According to r2SCAN+rVV10, HfS in P63mc has a relative energy vs. the P-6m2 polymorph of 575.4 meV atom⁻¹.

According to vdW-DF-cx, PdB in Cmcm has a cell volume per atom of 10.3 Å^3/atom.

At the PBEsol+D3 level, InGa4As5 in I-4 shows a theoretical direct band gap of 0.246 eV. Experimentally, Ga0.8In0.2As (alloy, F-43m) has a band gap of 1.13 eV (film, 300 K, direct; epitaxial single crystal on (100) GaAs, n = 1e17-1e18 cm-3, electroreflectance).

According to vdW-DF-cx, ZrAl2Si2 in P-3m1 (remark: doubtful: it includes the strain energy of another functional's geometry) has a formation energy per atom of -0.25 eV per atom.